First-principles data

HSE06 on r²SCAN geometries gives an H atom (neighbours Ga at 1.64 Å (which has 3 O), In at 2.22 Å (4 O), In at 2.38 Å (5 O); nearest O at 2.60 and 2.63 Å) at an O vacancy holding two H (charge 0; as two H on metals; the missing O was bonded to 2 In, 1 Ga and 1 Zn; nearest metals Ga at 1.8 Å, In at 2.2 Å, In at 2.3 Å, Zn at 2.3 Å and In at 3.6 Å) in InGaZnO4 quenched into the amorphous state at 270 K ps⁻¹ (remark: such values missed their lab check, which had only other elements; a learned potential made the glass) a ²H C_Q of 0.058 MHz and a quadrupole asymmetry parameter η of 0.21.